Simulation summary

1. Al1 In1 Se3 [Cmc21, #36]: r2SCAN+rVV10 nearest neighbours (Al–Se) 2.36 Å, nearest neighbours (In–Se) 2.67 Å